Al2O9SnSr3 (P-3m1), Si_Al, 16.7% Si
functional: OFR2
remark: doubtful: the average over energy may be far from the value at the Fermi level itself, and can even change the other way
density of states N(E) averaged over approximately E_F ± 0.4 eV: 0.501 states/eV per atom

InNi3RuSi7 (Cmc21), far pair
functional: HSE12s
density of states N(E) averaged over approximately E_F ± 0.4 eV: 0.208 states/eV per atom

Ag2Te2Se (P-1), Cl substituting for Te, 1 in 14
functional: DFT (PBEsol)
density of states N(E) averaged over approximately E_F ± 0.4 eV: 0.465 states/eV per atom

AsB2Nb5 (Fmmm)
functional: r²SCAN-L
density of states N(E) averaged over approximately E_F ± 0.4 eV: 0.303 states/eV per atom

Ag4Cu (I4/mmm)
functional: DFT-LDA
density of states N(E) averaged over approximately E_F ± 0.4 eV: 0.261 states/eV per atom

Sn2Ge5Si (Pm), As substituting for Sn (next to 2 Ge and 2 Si), 12.5% As
functional: DFT (PBEsol)
density of states N(E) averaged over approximately E_F ± 0.4 eV: 0.193 states/eV per atom

V3Ag2SbS6 (P-62m)
functional: r²SCAN+D3(BJ)-ATM
density of states N(E) averaged over approximately E_F ± 0.4 eV: 0.532 states/eV per atom

Hf5Si4 (P63/mcm), As_Si (8-fold site), 4.17% As
functional: DFT (PBEsol)
density of states N(E) averaged over approximately E_F ± 0.4 eV: 0.431 states/eV per atom

ScPt5P (P4/mmm), neutral P vacancy, 28-atom cell
functional: DFT-LDA
density of states N(E) averaged over approximately E_F ± 0.4 eV: 0.493 states/eV per atom

Fe3Si (Fm-3m), Cd_Fe (next to 8 Fe), 1 in 24
functional: DFT-LDA
density of states N(E) averaged over approximately E_F ± 0.4 eV: 1.084 states/eV per atom
spin polarization near the Fermi level: 4.67 %
maximum spin magnetic moment on a single atom: 2.550 Bohr magnetons

PdPt2Zn3Zr3 (P31m)
functional: r²SCAN+SOC
density of states N(E) averaged over approximately E_F ± 0.4 eV: 0.576 states/eV per atom

AlHfPt (P-62m), Ag_Pt (next to 3 Al and 6 Hf), 1 in 9
functional: HSE06 hybrid DFT
density of states N(E) averaged over approximately E_F ± 0.4 eV: 0.254 states/eV per atom

Ca3LaTe8Y3 (R-3m), Sc_Y, 1 in 6
functional: r²SCAN+SOC
density of states N(E) averaged over approximately E_F ± 0.4 eV: 0.354 states/eV per atom

Mg5Sr (P6/mmm), H_i^×, 72-atom cell
functional: DFT-LDA
density of states N(E) averaged over approximately E_F ± 0.4 eV: 0.586 states/eV per atom

η2-AlCu, Hg_Al (next to 3 Al and 8 Cu), 10% Hg
functional: r2SCAN meta-GGA
density of states N(E) averaged over approximately E_F ± 0.4 eV: 0.214 states/eV per atom

Au4Ba3Sr (Im-3m)
functional: HSEsol
density of states N(E) averaged over approximately E_F ± 0.4 eV: 0.664 states/eV per atom

Ba2Ga3Pt4Sb (C222), Sr_Ba, 1 in 6
functional: DFT (PBEsol)
density of states N(E) averaged over approximately E_F ± 0.4 eV: 0.423 states/eV per atom

CHf2Zn (P63/mmc)
functional: r²SCAN+SOC
density of states N(E) averaged over approximately E_F ± 0.4 eV: 0.514 states/eV per atom

PtTiY (P-62m)
functional: r²SCAN+D3(BJ)
density of states N(E) averaged over approximately E_F ± 0.4 eV: 0.916 states/eV per atom

Si5CGe4 (Cm), Al substituting for Si (site 4 of 5), 1 in 20
functional: HSEsol
density of states N(E) averaged over approximately E_F ± 0.4 eV: 0.088 states/eV per atom

L12 Ir3Ti (Pm-3m), Cd_Ir, 1 in 24
functional: r²SCAN+SOC
density of states N(E) averaged over approximately E_F ± 0.4 eV: 0.655 states/eV per atom

Sc4Ge3 (I-43d), Sn substituting for Ge, 8.33% Sn
functional: HSE06 hybrid DFT
density of states N(E) averaged over approximately E_F ± 0.4 eV: 0.398 states/eV per atom

CaInZn (P31m), V_In^× (next to 6 Ca and 3 Zn), 27-atom cell
functional: r2SCAN meta-GGA
density of states N(E) averaged over approximately E_F ± 0.4 eV: 0.510 states/eV per atom

RuS, neutral S vacancy in a sheet, 36-atom cell
functional: WC
density of states N(E) averaged over approximately E_F ± 0.4 eV: 0.544 states/eV per atom

Al4CuRh3 (Pmmm)
functional: r²SCAN+D3(BJ)-ATM
density of states N(E) averaged over approximately E_F ± 0.4 eV: 0.343 states/eV per atom

As2BaLaPd2 (P-3m1)
functional: BLYP
density of states N(E) averaged over approximately E_F ± 0.4 eV: 0.359 states/eV per atom

NbAu2 (P6/mmm), Ge substituting for Nb, 1 in 9
functional: HSE06 hybrid DFT
density of states N(E) averaged over approximately E_F ± 0.4 eV: 0.375 states/eV per atom

AsLa2Se (I41/amd), Sb_As, 1 in 8
functional: DFT (PBEsol)
density of states N(E) averaged over approximately E_F ± 0.4 eV: 0.431 states/eV per atom

V4InAlC2 (P-6m2), Si substituting for In, 1 in 4
functional: MS-PBEl
density of states N(E) averaged over approximately E_F ± 0.4 eV: 0.594 states/eV per atom

GaNTi2 MAX phase
functional: DFT-LDA
density of states N(E) averaged over approximately E_F ± 0.4 eV: 0.435 states/eV per atom

CoRuP2 (P21/m), neutral P-on-Co antisite, 32-atom cell
functional: DFT (PBEsol)
density of states N(E) averaged over approximately E_F ± 0.4 eV: 0.428 states/eV per atom

Cu4GaSn3Sr2 (P-4m2), Ga_Sn^× (4-fold site), 30-atom cell
functional: optB88-vdW
density of states N(E) averaged over approximately E_F ± 0.4 eV: 0.436 states/eV per atom